Calculations on 6H-SiC (No. 186) (starting from P63mc structure 2) with SevenNet-l3i5+D3(BJ) (machine-learned potential) yield an E − E(P63mc, form 1) of -1.14 meV atom⁻¹.